DFT (PBEsol) predicts that Nb₆AlAu (space group Pm-3, No. 200) (remark: doubtful: the cell and its end members may not have kept one structure) has an enthalpy of mixing ΔH_mix from the Pm-3n end members Nb₃Au and Nb₃Al of -3.469 meV atom⁻¹.